ScAlSb2 [P63mc] was studied in r2SCAN+D3(BJ), where its formation enthalpy equals -0.4 eV/atom.